## diamond cubic Si in Fd-3m, interstitial Y, net spin 2 μB at charge +1 and 3 μB at charge 0
HISS results
remark: the spin is unsure; such values missed their lab check
photon energy of vertical emission on electron capture at charge +1, if radiative: 0.17 eV
vertical absorption energy for exciting an electron from the defect at charge 0 to the conduction band: 0.29 eV
photon energy of vertical emission on hole capture at charge 0, if radiative: 1.13 eV
E_abs for hole photoemission to the valence band from q = +1 (vertical): 1.25 eV

## InGaZnO4 in P2/m, vacancy of Ga next to interstitial H, with its cations ordered, net spin 1 μB at charge +1 and 0 μB at charge 0
r2SCAN meta-GGA results
remark: one charge is never the lowest (negative U); the spin is unsure; such energies were too low in their lab check
photon energy of vertical emission on electron capture at charge +1, if radiative: 0.16 eV
E_abs for hole photoemission to the valence band from q = +1 (vertical): 1.63 eV